{"formula": "Ti8CN3", "sg": "Cmmm", "xc": "GGA-PBEsol", "average DOS within approximately ±0.4 eV of the Fermi level [states/eV per atom]": 0.532}
{"formula": "CuSe2", "sg": "Pa-3", "xc": "GGA-PBEsol", "average DOS within approximately ±0.4 eV of the Fermi level [states/eV per atom]": 0.567}